DFT results

Compound & Symmetry & Case & Method & Result \\
\hline
Na5Cd12In12 & I-43m & - & r2SCAN & modulus of rigidity 13 GPa; elastic modulus 35 GPa \\
SbAs3O6 & P213 & - & HSE06 & mean atomic volume 23.0 Å3/atom \\
La9BiP6S2 & P2/m & (11-6) surface & r2SCAN & electron work function 3.01 eV \\
Ni3PtZn4 & Pmmm & - & r2SCAN & intrinsic resistivity at 300 K 4.5 μΩ-cm \\
Cs2TiSnW2O8(AsO4)2 & P1, no. 1 & - & r2SCAN & electronic contribution to the dielectric constant from r2SCAN 3.00 \\
Hf4TaN4 & I4/m, no. 87 & - & r2SCAN & B_0 263 GPa \\
PtGa2V2Te7 & P3m1, no. 156 & - & HSE06 & calculated energy band gap 0.00 eV \\
Ir2Si3S3 & R-3, no. 148 & - & r2SCAN+rVV10 & ΔH_f -0.73 eV atom⁻¹ \\
chalcopyrite MgSiAs2 & I-42d, no. 122 & - & HSE06 & ΔH_f -0.39 eV atom⁻¹ \\
PdAuTlPb & P3m1, no. 156 & - & PBEsol & ΔH_f -0.11 eV atom⁻¹ \\
BaNi3P8 & Cmcm, no. 63 & (010) facet, no spin & r2SCAN & surface energy per unit area 0.49 J m-2 \\
AlVO4 & P-1 & element: V & r2SCAN+U, harmonic & one-dimensional root-mean-square displacement of vanadium at 298 K from r2SCAN+U 0.062 Å \\